Compound & Symmetry & System & Method & Remark & Result \\
\hline
hexagonal La2O3 & - & (H(i)–N(O)) defect complex, charge +1, spin 1/2, on the O site with 6 La at a mean 2.73 Å, about C1 symmetry, nucleus: N with 1 H at 1.03 Å and 6 La at 2.78 to 2.92 Å, part of the defect and with the most spin & PBEsol on HSE06 geometries & this charge is never the stable one; another electronic state than HSE06's & ¹⁴N Fermi contact hyperfine constant 13.2 MHz; axial part b of the ¹⁴N hyperfine interaction (A∥ = a_iso + 2b) -14.1 MHz; ¹⁴N nuclear quadrupole coupling constant 3.97 MHz; local spin population from Voronoi analysis 0.618 electrons \\
RhH(CO)3 + CH3OH → RhH2(CH3O)(CO)3 (gas phase, oxidative addition) & - & - & PW6B95-D3(BJ)//ωB97X-D3(BJ) & the same calculation in ωB97M-V missed its lab check on transition metals' reaction enthalpies & heat of reaction ΔH at 298 K 86.6 kJ mol⁻¹ \\
beta-Ga2O3 & C2/m & (Sn(Ga)–Be(Ga)) defect complex, q = 0, 4-fold and 6-fold coordinated Ga sites, host Ga–O bond lengths 1.84–1.87 Å and 1.94–2.08 Å, respectively & r2SCAN & - & Bader charge of one O atom 1.0 Å from the defect center -1.36 e; Bader charge of one O atom 2.2 Å from the defect center -1.42 e; mean Bader charge per atom for 2 O atoms lying 2.3 Å from the defect center -1.29 e; mean Bader charge per atom for 2 O atoms lying 2.8 Å from the defect center -1.40 e; mean Bader charge per atom for 2 Ga atoms lying 2.9 Å from the defect center 1.99 e; mean Bader charge per atom for 2 O atoms lying 3.0 Å from the defect center -1.31 e \\
monoclinic ZrO2 & P21/c & Ti on Zr's site next to Y on Zr's site, charge 0, spin 1/2, about C1 symmetry, nucleus: O with 3 Zr at 2.06 to 2.15 Å, 2.7 Å from the atom with the most spin & HSE06 & a lower, rearranged state exists & isotropic ¹⁷O hyperfine constant A_iso -5.08 MHz; axial component of the ¹⁷O hyperfine tensor, (A∥ − A_iso)/2 -5.02 MHz; eQV_zz/h at the ¹⁷O nucleus 0.63 MHz; η_EFG 0.79; local spin population from Voronoi analysis 0.027 electrons; s-projected spin magnetization within the atom's PAW sphere 0.001 electrons \\